Computed values

compound & space group & case & method & result \\
\hline
antiperovskite Mn3NiN & Pm-3m & (110) surface & r2SCAN & surface energy 1.7 J/m2 \\
Cu2O5Ru & I4mm & - & r2SCAN+U+rVV10 & exfoliation energy 11.6 meV/Å²; exfoliation energy without the dispersion term 2.7 meV/Å² \\
chalcopyrite As2MgSi & - & - & r2SCANh & volume 23 Å³/atom \\
GeO6V2 & P-1 & - & r2SCAN+U & volume 10 Å³/atom \\
Be2N3P & Cmc2_1 & (100) slab & r2SCAN & ionization energy 6.5 eV \\
LaNi2Zn3 & Pnma & (100) surface, no spin & r2SCAN & surface energy 1.1 J/m2 \\
Ni6Tm3Zn2 & Im-3m & - & r2SCAN & volume 15 Å³/atom \\
BaH2S4 & P2_1 & - & rev-vdW-DF2 & density 3.13 g/cm³ \\
full-Heusler Co2SnZr & - & - & r2SCAN & shear modulus 88 GPa; Young's modulus 222 GPa \\
AsCa2LiTe2Zn & R3m & - & DD-RSH-CAM with spin-orbit coupling & calculated excess of the least direct gap over the band gap by DD-RSH-CAM 0.00 eV \\
As2Mg2Sr & Pnma & - & HSE06 with spin-orbit coupling where it matters, averaged at 300 K, over all directions & mean hole mass in HSE06 0.88 mₑ \\
Bi2NiPb & Pnma & - & r2SCAN & bulk modulus 28 GPa \\